First-principles data

## SnSb (space group I-4m2), (100) surface, 11.9 Å film
PBEsol results
remark: doubtful: the k-mesh, or the interpolation on it, may be too coarse
density of states within about 0.2 eV of the Fermi level: 0.575 states/eV per atom

## TiOF (space group R-3m), (0001) surface, 5.8 Å film
PBE results
density of states within about 0.2 eV of the Fermi level: 0.689 states/eV per atom
spin polarisation near the Fermi level: 99.85 %
largest spin moment on one atom: 1.097 μB

## tetragonal YCo2Ge2(100) surface (space group I4/mmm, #139), 3.9 Å slab
PBE results
density of states within about 0.2 eV of the Fermi level: 0.945 states/eV per atom

## tetragonal Hf2CN(110) surface (space group P4/mmm, #123), 9.1 Å slab
AM05 results
density of states within about 0.2 eV of the Fermi level: 0.204 states/eV per atom

## tetragonal ZrGeSb(100) surface (space group P4/nmm, #129), 7.6 Å slab
PBE results
remark: doubtful
density of states within about 0.2 eV of the Fermi level: 0.579 states/eV per atom

## MgCuAl2 (space group Cmcm), (001) surface, 7.1 Å film
r²SCAN results
density of states within about 0.2 eV of the Fermi level: 0.488 states/eV per atom

## monoclinic GaAlSb2(010) surface (space group Cm, #8), 8.4 Å slab
PBE results
remark: doubtful
density of states within about 0.2 eV of the Fermi level: 0.406 states/eV per atom

## K5Ba2Sb3, film, in (100) orientation,, about 9 Å thick, orientation given in the ordered crystal's axes, with rubidium in place of the outermost potassium
PBEsol results
density of states within about 0.2 eV of the Fermi level: 0.248 states/eV per atom